First-principles data

At the r²SCAN level, orthorhombic Mo3Ti (Immm) shows an average volume per atom of 16 Å³ per atom.
At the r²SCAN level, tetragonal HfPt6Zr (P4/mmm) shows an average volume per atom of 16 Å³ per atom.
According to HSE06, CuAu-ordered AlAs2In has an average volume per atom of 25 Å³ per atom.
At the rev-vdW-DF2 level, orthorhombic CuLi3S2 (Ibam) shows an average volume per atom of 16 Å³ per atom.